DFT results

GGA-PBEsol run on tetragonal CaNi2Ga2(100) surface (#139), 8.1 Å thick finished: work function = 3.97 eV
r²SCAN run on V3Mo, (100) slab, roughly 9 Å in thickness, corresponding to a {100} face of the cubic parent finished: work function = 3.91 eV
GGA-PBEsol run on TaCuZn2, (110) slab, thickness ≈ 8 Å, Au substituted for the outermost Cu finished: work function = 4.55 eV
r²SCAN run on rhombohedral W7Ni6(10-11) surface (#166), 12.2 Å thick finished: work function = 4.62 eV